Computed values

Task: estimate the PBEsol+D3(BJ)-ATM result for titanium niobium carbide (TiNbC) [P3m1] (3 + 3 superlattice).
Answer: electronic density of states near the Fermi level (within about 0.4 eV) 0.735 states/eV per atom